{"compound": "CuIO3", "space_group": "P6_3", "method": "DFT-PBEsol", "remark": "doubtful", "formation energy [eV per atom]": -0.41}
{"compound": "LuNiC2", "space_group": "Amm2", "method": "MACE-MPA-0 (machine-learned potential)", "formation energy [eV per atom]": -0.42}
{"compound": "Cs2Pb2Br3I3", "space_group": "Pmm2", "method": "DFT-r2SCAN", "remark": "doubtful: it includes the strain energy of another functional's geometry", "formation energy [eV per atom]": -1.44}
{"compound": "W2Se3Te", "system": "free-standing 2D crystal", "method": "rSCAN", "remark": "doubtful: it includes the strain energy of another functional's geometry", "formation energy [eV per atom]": -0.47}
{"compound": "AsAlB2N4", "space_group": "P3m1", "method": "MACE-MPA-0 (machine-learned potential)", "remark": "doubtful: it includes the strain energy of another functional's geometry", "formation energy [eV per atom]": -0.29}
{"compound": "Pd2Ge", "space_group": "P6_3/mmc", "method": "DFT-r2SCAN", "formation energy [eV per atom]": -0.38}
{"compound": "Pb3Zr2TiO9", "space_group": "Pm", "method": "DFT-PBEsol", "formation energy [eV per atom]": -2.50}
{"compound": "NiAg", "space_group": "R-3m", "method": "MS2", "remark": "doubtful: it includes the strain energy of another functional's geometry", "formation energy [eV per atom]": 0.27}
{"compound": "ZrGeN2", "space_group": "P4/mmm", "method": "DFT-PBEsol", "formation energy [eV per atom]": -0.64}
{"compound": "CsHgAs3O6", "space_group": "R3", "method": "DFT (LDA)", "formation energy [eV per atom]": -1.29}
{"compound": "MnCo2Pd", "space_group": "P4mm", "method": "SevenNet-0 (machine-learned potential)", "remark": "doubtful: it relaxed to a cell whose proportions differ from the given one's by over 8%", "formation energy [eV per atom]": 0.04}
{"compound": "TaRuIrCo", "space_group": "Pmmm", "method": "DFT-PBEsol", "formation energy [eV per atom]": -0.39}
{"compound": "GeSi3C4", "space_group": "Amm2", "method": "DFT-PBEsol", "formation energy [eV per atom]": -0.11}
{"compound": "ScZnInO4", "space_group": "R3m", "method": "SevenNet-l3i5+D3(BJ) (machine-learned potential)", "formation energy [eV per atom]": -2.23}
{"compound": "MnPdCuGe", "space_group": "I4_1/amd", "method": "DFT-PBE", "formation energy [eV per atom]": -0.13}
{"compound": "SrMgF4", "space_group": "P4/mmm", "method": "RPBE", "formation energy [eV per atom]": -3.49}